Calculated properties

formula & space group & system & functional & remark & surface energy per unit area [J m⁻²] \\
\hline
CuZnTe2(11-20) slab & P3m1 & film 4.1 angstroms in thickness & SevenNet-0 (machine-learned potential) & - & 0.17 \\
Ti2TaNb3 & P-1 & (100) surface, 10.4 Å film & r2SCAN+D3(BJ)-ATM & - & 2.72 \\
BaMgAg2In & I-4m2 & (100) surface, 9.0 Å film & DFT-r2SCAN & - & 0.70 \\
ScVO3(0001) slab & R-3 & film 9.3 angstroms in thickness & DFT-HSE06 & doubtful: it includes the strain energy of another functional's geometry & 1.46 \\